Computed values

- gaseous Si(iPr)F2, name: difluoro(isopropyl)silicon: r²SCAN-D4//ωB97X-D3(BJ) (remark: this method's mean absolute error is over its lab check's limit) adiabatic electron affinity 1.48 eV
- gaseous MnCl(CO)5, name: pentacarbonylchloromanganese: r²SCAN-D4//ωB97X-D3(BJ) (remark: not checked against measurements) adiabatic electron affinity 1.80 eV, vertical detachment energy of the anion 2.50 eV
- gaseous BCl2(thf), name: dichloro(tetrahydrofuran)boron: ωB97M-V//ωB97X-D3(BJ) (remark: not checked against measurements) adiabatic electron affinity including structural rearrangement of the anion 1.35 eV
- gaseous GeCpMe3, name: (cyclopentadienyl)trimethylgermane: r²SCAN-D4//ωB97X-D3(BJ) (remark: not checked against measurements; the ion is at best metastable) AEA to a weakly bound anionic complex of fragments -0.34 eV, anion VDE (anion is a weakly bound complex of fragments) 1.68 eV
- gaseous CHF3, name: trifluoromethane: r²SCAN-D4//ωB97X-D3(BJ) (remark: not checked against measurements; the ion is at best metastable) AEA to a weakly bound anionic complex of fragments -0.75 eV, anion VDE (anion is a weakly bound complex of fragments) 3.13 eV
- gaseous CF3OCHF2, name: difluoromethyl trifluoromethyl ether: CCSD(T)//ωB97X-D3(BJ) (remark: not checked against measurements) AEA to a weakly bound anionic complex of fragments 0.44 eV, anion VDE (anion is a weakly bound complex of fragments) 5.65 eV
- gaseous Ge(NHMe)(NEtMe), name: (ethylmethylamido)(methylamido)germanium: PBE0-D3(BJ)//ωB97X-D3(BJ) (remark: not checked against measurements; the ion is at best metastable) adiabatic electron affinity -0.11 eV, vertical detachment energy of the anion 0.41 eV
- gaseous WI, name: tungsten monoiodide: PBE0-D3(BJ)//ωB97X-D3(BJ) (remark: not checked against measurements; includes a large, rough spin-orbit shift; a ground state's spin is unsure) adiabatic electron affinity 1.47 eV
- gaseous SnH3(NH2), name: amidotrihydridotin: ωB97M-V//ωB97X-D3(BJ) (remark: not checked against measurements; the ion is at best metastable) adiabatic electron affinity -0.34 eV, vertical detachment energy of the anion 0.94 eV
- gaseous CHF2O, name: difluoromethoxy radical: r²SCAN-D4//ωB97X-D3(BJ) (remark: this method's mean absolute error is over its lab check's limit) adiabatic electron affinity 3.62 eV
- gaseous CF3CH2I, name: 1,1,1-trifluoro-2-iodoethane: r²SCAN-D4//ωB97X-D3(BJ) (remark: not checked against measurements) adiabatic electron affinity 1.35 eV, vertical detachment energy of the anion 2.79 eV
- gaseous ZrCpBr2, name: dibromo(cyclopentadienyl)zirconium: r²SCAN-D4//ωB97X-D3(BJ) (remark: not checked against measurements; a ground state's spin is unsure) adiabatic electron affinity 1.15 eV, vertical detachment energy of the anion 1.31 eV
- gaseous C2H5I, name: iodoethane: ωB97M-V//ωB97X-D3(BJ) (remark: not checked against measurements) AEA to a weakly bound anionic complex of fragments 0.80 eV
- gaseous Rh(CO)(OH2), name: aqua(carbonyl)rhodium: ωB97M-V//ωB97X-D3(BJ) (remark: not checked against measurements) adiabatic electron affinity 0.83 eV
- gaseous Co(CO)2(NH3), name: amminedicarbonylcobalt: ωB97M-V//ωB97X-D3(BJ) (remark: not checked against measurements) adiabatic electron affinity 0.16 eV
- gaseous TeF, name: tellurium monofluoride: B2GP-PLYP-D3(BJ)//ωB97X-D3(BJ) adiabatic electron affinity 2.07 eV
- gaseous MoCp2H2, name: bis(cyclopentadienyl)dihydridomolybdenum: PBE0-D3(BJ)//ωB97X-D3(BJ) (remark: not checked against measurements; the ion is at best metastable) adiabatic electron affinity -0.57 eV, vertical detachment energy of the anion 0.68 eV
- gaseous C2F5CH2OH, name: 2,2,3,3,3-pentafluoro-1-propanol: r²SCAN-D4//ωB97X-D3(BJ) (remark: not checked against measurements) AEA to a weakly bound anionic complex of fragments 0.54 eV, anion VDE (anion is a weakly bound complex of fragments) 4.13 eV
- gaseous SeOF, name: fluorooxoselenium: ωB97M-V//ωB97X-D3(BJ) adiabatic electron affinity 1.76 eV
- gaseous BF2I, name: difluoroiodoborane: ωB97M-V//ωB97X-D3(BJ) (remark: not checked against measurements) adiabatic electron affinity 0.24 eV, vertical detachment energy of the anion 1.84 eV
- gaseous ZnMe(OEt), name: ethoxo(methyl)zinc: CCSD(T)//ωB97X-D3(BJ) (remark: not checked against measurements; the ion is at best metastable) adiabatic electron affinity -0.15 eV, vertical detachment energy of the anion 0.75 eV
- gaseous SiH2F2, name: difluorosilane: PBE0-D3(BJ)//ωB97X-D3(BJ) (remark: this method's mean absolute error is over its lab check's limit; the ion is at best metastable) adiabatic electron affinity -0.67 eV
- gaseous Nb(O)Me, name: methyloxoniobium: PBE0-D3(BJ)//ωB97X-D3(BJ) (remark: not checked against measurements; a ground state's spin is unsure) adiabatic electron affinity 0.99 eV, vertical detachment energy of the anion 1.17 eV
- gaseous RuCpH(CO)2, name: dicarbonyl(cyclopentadienyl)hydridoruthenium: r²SCAN-D4//ωB97X-D3(BJ) (remark: not checked against measurements; the ion is at best metastable; a dipole-bound anion wouldn't show in this basis) adiabatic electron affinity 0.31 eV